DFT results

Crystal; Space group; Case; Method; Remark; Result
Cu2AgPS4; Pmn21; Sn incorporated on the Cu sublattice, 1 of 8 replaced; r2SCAN; -; "a 7.556 Å; b-axis lattice constant 6.407 Å; lattice constant c 6.387 Å; doped-site bond distance d_avg, averaged over the 4 nearest neighbours 2.680 Å; volume change per atom 4.563 %"
Al6PAs3Sb2; P3m1; neutral P vacancy defect, 48-atom supercell, referenced to the pure elements; r2SCAN; -; formation energy 3.89 eV
Pd2YSi; P63/mmc; (10-10)-oriented surface, 3.7 Å thick; AM05; -; density of states within about 0.2 eV of the Fermi energy 0.644 states/eV per atom
AgYBaSe3; Cmcm; -; PBEsol; -; calculated E_g^dir 1.481 eV
CdMg5Hg2Te8; Pm; -; HSE06; -; hole effective mass (harmonic mean over directions) 0.257 m_0
IrCs3H6; Fm-3m; (110)-oriented surface, 9.5 Å thick; PBEsol; -; ionisation energy 3.36 eV
NbVO4; P2/c; (001)-oriented surface, 10.0 Å thick; HSE06; -; calculated E_g 2.56 eV
In4TaTi5; P4/mmm; -; r2SCAN; -; "a 2.978 Å; lattice constant c 21.22 Å"
Al9CoRuMo; R3; Ni incorporated on the Co sublattice, 1 of 4 replaced; r2SCAN; doubtful; total magnetic moment per cell 3.977 μB
Pd4Pt2Cu2Fe; Imm2; -; SevenNet-0 (machine-learned potential); -; "polycrystalline transverse sound velocity 1.714 km/s; elastic Debye temperature θ_D 237.2 K"
PtNbHfS6; P3m1; neutral S vacancy defect (site 3 of 6), 36-atom supercell, referenced to the pure elements; r²SCAN+D3(BJ)-ATM+SOC; doubtful: it includes the strain energy of another functional's geometry; formation energy 2.33 eV
Nb2VCN2; P3m1; neutral V vacancy (next to 6 N), 48-atom cell; HSE06; -; "density of states within about 0.4 eV of the Fermi energy 0.256 states/eV per atom; degree of spin polarisation around E_F 5.18 %; total magnetic moment per cell 6.036 μB; largest atomic spin magnetic moment 0.801 μB"
Bi3Sn3Cu4Au2; P3m1; Ag incorporated on the Au sublattice (next to 6 Bi and 2 Cu), 1 of 6 replaced; PBEsol; -; substitution energy E_sub 0.29 eV
VTiO4; I-4m2; -; HLE17; -; "density of states within about 0.4 eV of the Fermi energy 0.224 states/eV per atom; degree of spin polarisation around E_F 99.98 %; largest atomic spin magnetic moment 1.142 μB"
Ti2PS2; R-3m; -; r2SCAN; -; density of states within about 0.2 eV of the Fermi energy 0.467 states/eV per atom
FeLiCl4; I-4; -; PBEsol; -; largest atomic spin magnetic moment 3.672 μB